Computed values

r²SCAN+D3(BJ) predicts that orthorhombic Sc₅BiTe₄ (Immm, No. 71) has a formation energy per atom of -1.24 eV atom⁻¹.
r2SCAN gives tetragonal Na₂TlPTe₄ (I4̄2m, No. 121) a formation energy per atom of -0.45 eV atom⁻¹.
PBEsol predicts that tetragonal Ba₂ZnN₂ (I4/mmm, No. 139) has a formation energy per atom of -0.53 eV atom⁻¹.
LDA gives Hf2FeCo3 (P63/mmc) (remark: doubtful) a formation energy per atom of -0.45 eV atom⁻¹.
mBEEF gives monoclinic Na₂UO₃ (C2/m, No. 12) (remark: doubtful: the cell isn't fully relaxed) a formation energy per atom of -2.56 eV atom⁻¹.
r²SCAN+rVV10 gives orthorhombic NiAuSn₈ (C222, No. 21) (remark: doubtful: it includes the strain energy of another functional's geometry) a formation energy per atom of -0.04 eV atom⁻¹.
HSE06 gives Si4CN3 (Cmmm) (remark: doubtful: it includes the strain energy of another functional's geometry) a formation energy per atom of 0.45 eV atom⁻¹.
mBEEF predicts that trigonal VCrP (P3̄1m, No. 162) (remark: doubtful: it includes the strain energy of another functional's geometry) has a formation energy per atom of -0.08 eV atom⁻¹.